DFT results

corundum (alumina), As at the Al position (As(Al)), total magnetization (μB): 0 for q = 0, 1 for q = -1; DFT-HSE06; acceptor ionization energy (-1/0) 6.05 eV; (-1/0) thermodynamic transition level below the conduction band edge 2.06 eV
aminated monoclinic HfO2(001), with 3.8 bridging NH2 and 3.8 bridging OH per nm², F atom (bonded to B) of intact adsorbed BF3, coverage 0.95 per nm²; PBEsol ΔSCF on r²SCAN+rVV10 geometries (remark: its lab check passed, but had no case like this; the surface is metastable, as it has a lower form); EB(F 1s) (adsorbate-free surface E_vac = 0, calibrated to one experimental line) 690.46 eV